Calculated properties

BiTiTeO6 in P-31c
functional: r²SCAN shifted to the HSE06 gap
589 nm refractive index: 1.85

LaOsN$_3$ in P2$_1$/c, 189Os Mössbauer spectrum
functional: r²SCAN
quadrupole coupling eQV_zz at the Os site: 19.22 mm/s
electric field gradient V$_{zz}$ at Os: 27.0 ×10²¹ V/m²
η$_Q$(Os): 0.34

Bi(0001) on ThO2(110) (fluorite structure)
functional: r²SCAN+rVV10
remark: this method failed a lab check: a work of adhesion's change between two substrates
interfacial cleavage energy: 0.48 J/m^2
metal–substrate work of adhesion W$_a$ (not exceeding 2σ_metal): 0.48 J/m^2
wetting angle θ: 69 degrees

GeAsSe in C2/m
functional: HSE06+SOC
Seebeck coefficient along the most conductive principal axis at 600 K without doping: 188 μV K⁻¹
Seebeck coefficient along the most conductive principal axis at 900 K without doping: 86 μV K⁻¹
undoped Seebeck coefficient along the second-best conducting direction at 600 K: -782 μV K⁻¹
undoped Seebeck coefficient along the second-best conducting direction at 900 K: -568 μV K⁻¹
600 K undoped thermopower along the axis of third-highest σ: -504 μV K⁻¹
900 K undoped thermopower along the axis of third-highest σ: -335 μV K⁻¹

SrIr2GeAs in I4mm
functional: r²SCAN
electric field gradient V$_{zz}$ at Ir: 5.92 ×10²¹ V/m²
η$_Q$(Ir): 0.26

W2FeB2 in Immm
functional: r²SCAN+SOC
magneto-crystalline anisotropy energy density K$_{MCA}$: 5.42 MJ/m³
magnetocrystalline anisotropy energy: 1.7 meV per magnetic atom

ordered W$_{0.5}$Mo$_{0.5}$Se$_{0.5}$S$_{1.5}$ in P3m1
functional: r²SCAN+SOC
remark: The undoped crystal's own electrons and holes change the coefficient by 10 μV/K or more up to 10¹⁹ per cm³ at 900 K, and the second set's often at heavier doping and lower temperature too. Those values hang on the gap, and on giving electrons and holes the same relaxation time. r2SCAN usually makes a gap too narrow. HSE06 gives these bands a gap of 1.08 eV
conductivity-to-relaxation-time ratio (undoped, c direction, 900 K): 0.0060 ×10¹⁸ per Ω m s

SrAgTeF in P4/nmm
functional: HSE06+SOC
σ/τ (undoped, 900 K): 2e-05 ×10¹⁸ per Ω m s